Computed values

1. Pd at the Σ17 (530)[001] symmetric tilt grain boundary in bcc Mo, one solute atom per 0.87 nm²: RPBE (remark: only its sign in r2SCAN was checked against measurements) Rice-Wang change in the work of separation per solute atom (negative if embrittling) (solute at its most stable site on either fracture surface) -0.88 eV